DFT results

According to PBE, In$_{4}$AlAs$_{5}$ in R3m, no. 160 (remark: without LO-TO splitting) has a highest zone-center phonon of 340 cm-1.

According to PBEsol, $\mathrm{Cl_{O}}$ (2-fold site) in zinc tungsten oxide in P2/c, no. 13 (1 of 16 replaced) has a net spin moment of the cell of 1 μB and a largest spin moment on one atom of 0.282 μB.

According to PBE+D3(BJ), ZnCdC$_{2}$O$_{6}$ in R-3, no. 148 (remark: doubtful: it includes the strain energy of another functional's geometry) has an energy of mixing from CdCO3 and ZnCO3 in the R-3c structure of -0.273 meV/atom.

According to r²SCAN, the (110) surface of CsCl-type CsI in Pm-3m (16.5 Å film) has an ionization potential of 5.19 eV. Experiment gives CsI (Pm-3m) an ionisation energy of 6.4 eV (photoemission threshold).

According to HSE06@PBE, a sheet of Mo3SeS5 in Cm (1 layer) has a calculated smallest direct gap of 2.272 eV.

According to SevenNet-0 (machine-learned potential), BiSi$_{2}$NbO$_{8}$ in I-4m2, no. 119 has a volume of 12.0 Å³/atom.

At the HSE06@PBE level, a (0001)-cut slab of rhodium sesquisulfide (thickness ≈ 8 Å, In substituted for the outermost Rh) shows a calculated smallest direct gap of 2.058 eV.

According to r²SCAN, Al$_{2}$InB$_{3}$Sb$_{6}$ in Cm, no. 8 has a lattice constant a of 7.042 Å, a lattice constant b of 12.20 Å, a lattice constant c of 7.244 Å, a density of 5.255 g/cm³, a mean distance to the nearest neighbour of 2.405 Å and a β of the conventional cell of 108.9 °.

According to PBEsol, the HfNbCN(11-20) surface in R3m, no. 160 (8.0 Å thick film) has a calculated band gap of 0.00 eV.

At the PBEsol level, a (110) film of LiAg (about 11 Å thick) shows a density of states within about 0.2 eV of the Fermi level of 0.307 states/eV per atom.

According to SCAN, the (11-20) surface of YAuGe in P63mc (9.0 Å film) (remark: doubtful: it includes the strain energy of another functional's geometry) has a surface energy of 1.53 J/m2.

According to PBE, a neutral F interstitial in β-Ge3N4 in P63/m (28-atom cell, N-rich) has a formation energy of -0.54 eV.

At the MACE-MPA-0 (machine-learned potential) level, NiCu$_{4}$ in C2/m, no. 12 shows a shear modulus (Hill average) of 53.58 GPa, a Young's modulus (Hill average) of 142.6 GPa, a Poisson's ratio (Hill average) of 0.331, a longitudinal speed of sound in a polycrystal of 4.901 km/s, a transverse speed of sound in a polycrystal of 2.463 km/s and an elastic Debye temperature of 361.6 K.

According to PBE+D3(BJ), MgZn$_{2}$Si$_{3}$N$_{6}$ in Cm, no. 8 has a density of 4.237 g/cm³, a mean distance to the nearest neighbour of 1.778 Å, a lattice constant a of 5.289 Å, a lattice constant b of 9.159 Å, a lattice constant c of 5.522 Å and a β of the conventional cell of 108.6 °.

According to LDA, the zinc germanium dinitride(11-20) surface in R3m, no. 160 (8.0 Å thick film) has a calculated band gap of 0.39 eV. Experimentally, ZnGeN2 (Pna21) has a band gap of 3.4 eV (vapor-liquid-solid grown, photoluminescence).

According to PBEsol, Li$_{16}$TaNbP$_{8}$O in R3, no. 146 has a volume of 15.7 Å³/atom.

According to EAM (force field), the B2 nickel monoaluminide(110) surface (8.1 Å thick film) has a surface energy of 1.10 J/m2.

At the r²SCAN level, $\mathrm{Bi_{Si}}$ (next to 4 C) in Si$_{3}$C$_{2}$Ge in I-4m2, no. 119 (1 of 15 replaced) shows a density of states within about 0.4 eV of the Fermi level of 0.222 states/eV per atom.

According to HSE06, the wurtzite cadmium(II) selenide(10-10) surface (3.8 Å thick film) has a calculated band gap of 2.62 eV. Experimentally, bulk CdSe (α, P63mc) has a band gap of 1.74 eV (298 K).

At the LAK level, the (11-20) surface of Li4PCl in R-3m (10.5 Å film) shows an electron affinity of 2.62 eV.

According to revPBE, a (101)-oriented surface of tetrataenite (NiFe) (6.2 Å thick film) has a work function of 4.70 eV.

At the r²SCAN level, elemental silver in R-3m, no. 166 shows a density of states within about 0.4 eV of the Fermi level of 0.262 states/eV per atom.

At the SevenNet-0 (machine-learned potential) level, $\mathrm{F_{O}}$ (next to 1 Hf and 2 Ti) in Hf$_{3}$Ti$_{3}$N$_{4}$O$_{6}$ in Amm2, no. 38 (1 of 18 replaced) shows a substitution energy of -0.23 eV.

According to PBE, molybdenum diphosphide in C2/m, no. 12 has a shortest distance between two atoms of 2.211 Å.

According to MACE-MPA-0 (machine-learned potential), neutral $\mathrm{O_{i}}$ in ScCu$_{2}$InO$_{4}$ in P2/m, no. 10 (32-atom host supercell, chemical potentials taken from the elemental phases) has a formation energy of -0.42 eV.

According to PBE, the (11-20) surface of HgZnSeTe in R3m (8.8 Å film) has a mean distance to the nearest neighbour of 2.573 Å, a distance between the film's outermost nuclei of 7.632 Å and a shortest distance between two atoms of 2.452 Å.

At the PBEsol level, MgFeF4 in Cmmm shows a bulk modulus of 103 GPa.

According to EAM (force field), palladium in Fm-3m, no. 225 has a shear modulus (Hill average) of 49.37 GPa, a Young's modulus (Hill average) of 136.6 GPa, an elastic constant C11 of 232.8 GPa, an elastic constant C12 of 175.7 GPa, an elastic constant C44 of 71.29 GPa and a Poisson's ratio (Hill average) of 0.383. Measurements on it find a shear modulus of 43 GPa (polycrystal), a Young's modulus of 112 GPa, a C11 of 227.1 GPa (single crystal, 300 K), a C12 of 176 GPa (cubic, single crystal, 298 K, adiabatic), a C44 of 71.7 GPa (single crystal, 300 K, adiabatic) and a Poisson's ratio of 0.39 (296 K, annealed).

At the PBEsol level, the CoNiB(010) surface in Ima2, no. 46 (9.8 Å thick film) shows a density of states within about 0.2 eV of the Fermi level of 0.953 states/eV per atom and a largest spin moment on one atom of 1.298 μB.

According to rSCAN, a two-dimensional crystal of ZrSSe in P-3m1, no. 164 (3L) (remark: doubtful) has an electron affinity of 5.39 eV.

According to MS2, the rock-salt hafnium monocarbide(110) surface in Fm-3m, no. 225 (9.7 Å thick film) has a density of states within about 0.2 eV of the Fermi level of 0.293 states/eV per atom.

At the rVV10 level, a two-dimensional crystal of indium zinc sulfide (remark: doubtful) shows a work function of 6.54 eV.